First-principles data

Ga2Se3 (P6122), (0001) surface, 16.0 Å film
functional: DFT (PBEsol)
mean distance to the nearest neighbour: 2.400 Å
distance between the film's outermost nuclei: 13.51 Å
shortest distance between two atoms: 2.360 Å

3C-SiC (F-43m), (110) surface, 9.2 Å film, hydrogen-capped
functional: DFT (PBE)
distance between the film's outermost nuclei other than H: 7.711 Å
shortest distance between two atoms other than H: 1.875 Å

ordered Sc0.8In0.2N(100) surface (C2/m), 18.4 Å film
functional: PET-MAD-S 1.6+D3(BJ) (machine-learned potential)
surface energy: 3.89 J/m2

ordered InSe0.5Te0.5, free-standing 2D crystal
functional: DFT (PBE)
remark: doubtful
ionization energy: 5.43 eV

LuAl3(0001) surface (P6_3/mmc), 9.2 Å film
functional: r2SCAN meta-GGA
density of states within about 0.2 eV of the Fermi level: 0.610 states/eV per atom

AlIn3Ga4As8 (R3m)
functional: MACE-MPA-0 (machine-learned potential)
elastic constant C44: 21.57 GPa
highest zone-centre vibration of the computed cell: 326.3 cm⁻¹
energy of mixing from InGaAs2 and AlGaAs2 in the R3m structure: 5.966 meV/atom

Ge3Si5 (P3m1), Sb substituting for Si (site 3 of 5), 1 in 20
functional: DFT (PBEsol)
lattice constant a: 3.925 Å
lattice constant c: 12.87 Å
mean distance from the doped site to its 4 nearest neighbours: 2.595 Å
change in volume per atom: 1.771 %

HgBa2CuO4 (P4/mmm), Va_O⁰ defect (5-fold site), 32-atom cell, from the pure elements
functional: DFT (PBEsol)
formation energy: 2.24 eV

MoSeTe (R3m), free-standing 2D crystal, 1 layer
functional: DFT-LDA
remark: doubtful
electron affinity: 4.53 eV

MnFe2Ni(110) surface (P4/mmm), 3.4 Å film
functional: DFT (PBE)
net magnetic moment: 2.30 μB/atom

In3NPAs(11-20) surface (P3m1), 8.1 Å film
functional: DFT (PBE)
electron affinity: 4.49 eV

GeO2(001) surface (I4_1/amd), 9.1 Å film
functional: rigid-ion Morse (force field)
surface energy: 1.64 J/m2

NaScZn4N4(100) surface (P2/m), 5.8 Å film
functional: PBE0
electron affinity: 1.88 eV

BN (Fmm2), sheet, 3 layers
functional: HSE03
computed band gap: 4.90 eV
experimental value: BN (hexagonal, P63/mmc): band gap 5.9 eV (monolayer, 298 K, approximate value)

SiGe3N4O2 (P1)
functional: DFT (PBEsol)
mean distance from Ge to its 4 nearest neighbours: 1.816 Å

FeCoSi4(11-20) surface (R-3m), 3.8 Å film
functional: SevenNet-l3i5 (machine-learned potential)
surface energy: 1.78 J/m2